r2SCAN+rVV10 predicts that the reaction Si-O + H2S → Si-SH + H-O of one molecule with one Si-O bond in P-doped amorphous SiO2 (PSG) with eight Si atoms for every P atom (simulation cell Si₃₂P₄O₇₄) (at one 1.61 Å bond picked as typical, with the attacked Si bonded to 4 O, and the leaving O to 2 Si at an angle of 158° to the bond, in the product) (remark: the glass is a bond-switching model) has a distance between the attacked Si and the leaving O of 3.49 Å, a distance between the attacked Si and the S of the molecule of 2.09 Å, a separation of the migrating hydrogen from the molecule-derived sulfur of 3.19 Å and a distance between the leaving O and the transferred H of 0.97 Å.
r2SCAN+rVV10 gives the reaction Si-O + HCl → Si-Cl + H-O of one molecule with one Si-O bond in non-crystalline SiOCN with 11 atom % H (represented by Si₄₀O₄₀N₁₈C₁₀H₁₄) (at one 1.62 Å bond picked for a low transition state, with the attacked Si bonded to 3 O and 1 N, and the leaving O to 2 Si at an angle of 111° to the bond, at the transition state) (remark: the glass is a bond-switching model; the attacked bond doesn't fully break) a distance between the attacked Si and the leaving O of 1.83 Å, a distance between the attacked Si and the Cl of the molecule of 2.22 Å, a separation of the migrating hydrogen from the molecule-derived chlorine of 2.07 Å and a distance between the leaving O and the transferred H of 0.98 Å.
r2SCAN+rVV10 gives the reaction Si-O + HBr → Si-Br + H-O of one molecule with one Si-O bond in organosilicate glass (SiCOH) with one methyl group to three Si (modelled as Si30C10O55H30) (at one 1.65 Å bond picked for a low transition state, with the attacked Si bonded to 3 O and 1 C, and the leaving O to 2 Si at an angle of 122° to the bond, in the product) (remark: the glass is a bond-switching model) a distance between the attacked Si and the leaving O of 4.01 Å, a distance between the attacked Si and the Br of the molecule of 2.24 Å, a separation of the migrating hydrogen from the molecule-derived bromine of 2.26 Å and a distance between the leaving O and the transferred H of 0.97 Å.
r2SCAN+rVV10 gives the reaction Si-O + H2 → Si-H + H-O of one molecule with one Si-O bond in densified glassy SiO₂ (at one 1.61 Å bond picked as typical, with the attacked Si bonded to 4 O, and the leaving O to 2 Si at an angle of 142° to the bond, with the molecule beside it, before it reacts) (remark: the glass is a bond-switching model) a distance between the attacked Si and the leaving O of 1.61 Å, a d(Si–H) between the attacked atom and the attacking atom from the molecule of 3.20 Å, a d(H_attacking–H_transferred) of 0.74 Å and a distance between the leaving O and the transferred H of 3.59 Å.
r2SCAN+rVV10 gives the reaction Si-O + CH3OH → Si-OCH3 + H-O of one molecule with one Si-O bond in organosilicate glass (SiCOH) with CH2 as a quarter of its bridges (modelled as Si32C16O48H32) (at one 1.64 Å bond picked for a low product, with the attacked Si bonded to 3 O and 1 C, and the leaving O to 2 Si at an angle of 135° to the bond, with the molecule beside it, before it reacts) (remark: the glass is a bond-switching model) a distance between the attacked Si and the leaving O of 1.64 Å, a distance between the attacked Si and the O of the molecule of 3.54 Å, a separation of the migrating hydrogen from the molecule-derived oxygen of 0.97 Å and a distance between the leaving O and the transferred H of 3.70 Å.
r2SCAN+rVV10 predicts that the reaction Si-O + H2S → Si-SH + H-O of one molecule with one Si-O bond in borophosphosilicate glass with three B and two P to 14 Si (modelled as Si28B6P4O75) (at one 1.62 Å bond picked for a low transition state, with the attacked Si bonded to 4 O, and the leaving O to 2 Si at an angle of 144° to the bond, in the product) (remark: the glass is a bond-switching model) has a distance between the attacked Si and the leaving O of 2.56 Å, a distance between the attacked Si and the S of the molecule of 2.11 Å, a separation of the migrating hydrogen from the molecule-derived sulfur of 3.57 Å and a distance between the leaving O and the transferred H of 0.97 Å.
r2SCAN+rVV10 predicts that the reaction Si-O + H2S → Si-SH + H-O of one molecule with one Si-O bond in amorphous fluorinated silicon oxide (SiOF) with 7 at.% fluorine (simulation cell Si₃₆F₈O₆₈) (at one 1.63 Å bond picked for a low transition state, with the attacked Si bonded to 4 O, and the leaving O to 2 Si at an angle of 132° to the bond, in the product) (remark: the glass is a bond-switching model) has a distance between the attacked Si and the leaving O of 2.70 Å, a distance between the attacked Si and the S of the molecule of 2.14 Å, a separation of the migrating hydrogen from the molecule-derived sulfur of 2.47 Å and a distance between the leaving O and the transferred H of 0.97 Å.
r2SCAN+rVV10 predicts that the reaction Si-O + H2S → Si-SH + H-O of one molecule with one Si-O bond in carbon-doped oxide (SiCOH) with one CH3 per Si (amorphous Si₂₂C₂₂O₃₃H₆₆ model) (at one 1.63 Å bond picked as typical, with the attacked Si bonded to 3 O and 1 C, and the leaving O to 2 Si at an angle of 133° to the bond, with the molecule beside it, before it reacts) (remark: the glass is a bond-switching model) has a distance between the attacked Si and the leaving O of 1.63 Å, a distance between the attacked Si and the S of the molecule of 4.03 Å, a separation of the migrating hydrogen from the molecule-derived sulfur of 1.34 Å and a distance between the leaving O and the transferred H of 2.66 Å.
r2SCAN+rVV10 predicts that the reaction Si-O + HF → Si-F + H-O of one molecule with one Si-O bond in CaMgSi₂O₆ glass (at one 1.65 Å bond picked as typical, with the attacked Si bonded to 4 O, and the leaving O to 2 Si at an angle of 121° to the bond, at the transition state) (remark: a learned potential made the glass; other bonds change too) has a distance between the attacked Si and the leaving O of 1.83 Å, a distance between the attacked Si and the F of the molecule of 2.02 Å, a separation of the migrating hydrogen from the molecule-derived fluorine of 1.68 Å and a distance between the leaving O and the transferred H of 0.98 Å.
r2SCAN+rVV10 predicts that the reaction Si-O + NH3 → Si-NH2 + H-O of one molecule with one Si-O bond in HfSiO₄ glass (at one 1.62 Å bond picked as typical, with the attacked Si bonded to 4 O, and the leaving O to 2 Si at an angle of 138° to the bond, with the molecule beside it, before it reacts) (remark: a learned potential made the glass; other bonds change too) has a distance between the attacked Si and the leaving O of 1.62 Å, a distance between the attacked Si and the N of the molecule of 3.34 Å, a separation of the migrating hydrogen from the molecule-derived nitrogen of 1.02 Å and a distance between the leaving O and the transferred H of 3.52 Å.
r2SCAN+rVV10 gives the reaction Si-O + HF → Si-F + H-O of one molecule with one Si-O bond in Y₂Si₂O₇ glass (at one 1.58 Å bond picked for a low transition state, with the attacked Si bonded to 4 O, and the leaving O to 1 Si and 2 Y at angles of 99° and 158° to the bond, in the product) (remark: a learned potential made the glass; other bonds change too; the molecule splits at another bond first; the attacked bond doesn't fully break) a distance between the attacked Si and the leaving O of 1.71 Å, a distance between the attacked Si and the F of the molecule of 1.73 Å, a separation of the migrating hydrogen from the molecule-derived fluorine of 2.25 Å and a distance between the leaving O and the transferred H of 0.99 Å.
r2SCAN+rVV10 gives the reaction Si-O + NH3 → Si-NH2 + H-O of one molecule with one Si-O bond in BSG oxide with a 4:15 B-to-Si atomic ratio (simulation cell Si₃₀B₈O₇₂) (at one 1.63 Å bond picked for a low transition state and for a low product, with the attacked Si bonded to 4 O, and the leaving O to 1 B and 1 Si at an angle of 137° to the bond, with the molecule beside it, before it reacts) (remark: the glass is a bond-switching model) a distance between the attacked Si and the leaving O of 1.74 Å, a distance between the attacked Si and the N of the molecule of 1.92 Å, a separation of the migrating hydrogen from the molecule-derived nitrogen of 1.02 Å and a distance between the leaving O and the transferred H of 2.31 Å.